We ran HSE12s on Fe4Al3B2 (P4/mmm, tetragonal) and found that its density of states within about 0.4 eV of the Fermi energy is 0.140 states/eV per atom. We ran r²SCAN on neutral zinc on the silver site (ZnAg) (11-fold site) in MgAg5Zn (P4/mmm, tetragonal) (cell size N_atoms = 28) and found that its density of states within about 0.4 eV of the Fermi energy is 0.292 states/eV per atom. When the (11-20) surface plane of MgPbSSe (P-6m2, hexagonal) (7.9 Å thick layer) is calculated with SevenNet-0 (machine-learned potential), the surface energy γ is 0.13 J m⁻². When a neutral Te vacancy (site 5 of 7) in Ge2Sb4STe7 (Cm) (42-atom cell, from the pure elements) is calculated with PET-MAD-S 1.6 (machine-learned potential) (remark: doubtful: it includes the strain energy of another functional's geometry), the defect formation enthalpy ΔHf is 1.10 eV. We ran BEEF-vdW on a neutral Ti vacancy (next to 9 Ti and 5 Zn) in Ti3RhZn2 (P4mm) (24-atom cell) and found that its density of states within about 0.4 eV of the Fermi energy is 0.986 states/eV per atom. When HfAu5Zn4 (P4/mmm, tetragonal) is calculated with HSE06 (remark: doubtful: it includes the strain energy of another functional's geometry), the ΔEf is -0.30 eV per atom. We ran r²SCAN+SOC on a neutral vacancy on the tantalum sublattice (VTa) (next to 12 Al) in Ta2CuAl5 (P4/mmm, tetragonal) (cell size N_atoms = 32) and found that its density of states within about 0.4 eV of the Fermi energy is 0.405 states/eV per atom. We ran r²SCAN on LiAgCdGeSe3Te (P1, triclinic) and found that its V/N is 26.9 Å3/atom. We ran PBEsol on CsSnFBr2 (P21/m, monoclinic) and found that its θD^el is 138.5 K. We ran LDA on Ba4Sn2Bi5 (P2/m) and found that its calculated Eg is 0.00 eV. We ran rev-vdW-DF2 on NiF5 (C2/c) and found that its calculated Eg is 0.00 eV. We ran r²SCAN+rVV10 on V5Ni (Cmmm, orthorhombic) and found that its calculated Eg is 0.00 eV. We ran HSE06 on the (001) surface plane of Au6Ag5Cu (Immm, orthorhombic) (18.2 Å thick layer) and found that its calculated Eg is 0.00 eV. When the (110) surface plane of Pt8Sb (I4/mmm, tetragonal) (11.9 Å thick layer) is calculated with r²SCAN, the mean nearest-neighbour distance is 2.739 angstrom, the height difference between the highest and lowest nuclei in the film is 9.830 angstrom and the smallest interatomic separation is 2.704 angstrom. We ran r²SCAN on Cu substituting for Mn in MnV2O4 (I41/amd) (1 in 4) (remark: not the ground state) and found that its density of states within about 0.4 eV of the Fermi energy is 0.539 states/eV per atom, its spin polarization near EF is 99.24 %, its total magnetic moment per cell is 30 μB and its highest spin magnetic moment among all atomic sites is 4.159 μB. When a neutral Al vacancy (site 2 of 2) in LaFeAl2O6 (R3) (40-atom cell, from the pure elements) is calculated with PBEsol (remark: not the ground state), the defect formation enthalpy ΔHf is 8.33 eV. When In substituting for Ta (7-fold site) in Ta3B4 (Immm) (6.67% In) is calculated with r²SCAN, the density of states within about 0.4 eV of the Fermi energy is 0.236 states/eV per atom. We ran B3LYP on Mg3In2O6 (R3m, rhombohedral) and found that its calculated largest energy gap near the Fermi level is 3.227 eV and its calculated energy gap between occupied and unoccupied states is 3.227 eV. We ran rMS-RPBEl on BaSrBiCl (Cm, monoclinic) (remark: doubtful) and found that its effective mass of electrons is 0.44 m_e. When a neutral vacancy on the magnesium sublattice (VMg) (next to 4 In and 6 Mg) in Mg7In2Ga (P3m1, trigonal) (70-atom simulation cell, with respect to the elemental phases) is calculated with r²SCAN (remark: doubtful), the defect formation enthalpy ΔHf is 0.80 eV. We ran HSE12s on the (110) surface plane of Au4Ag4Sn (I4/mmm, tetragonal) (12.6 Å thick layer) (remark: doubtful: it includes the strain energy of another functional's geometry) and found that its surface energy γ is 0.94 J m⁻². We ran PBEsol on the (101) surface of RuAl8 (I4/mmm) (14.2 Å film) and found that its surface energy γ is 1.24 J m⁻². We ran r²SCAN on MoNi2Si3 (R3m, rhombohedral) and found that its cell parameter a is 3.745 angstrom, its unit-cell parameter c is 20.18 angstrom, its crystal density is 6.048 g/cm3, its mean nearest-neighbour distance is 2.320 angstrom and its smallest interatomic separation is 2.262 angstrom. We ran PBEsol on a neutral Co-on-Ga antisite in TaRuCoGa (F-43m) (32-atom cell) (remark: doubtful) and found that its density of states within about 0.4 eV of the Fermi energy is 0.650 states/eV per atom, its spin polarization near EF is 34.97 %, its total magnetic moment per cell is 3.499 μB and its highest spin magnetic moment among all atomic sites is 1.432 μB.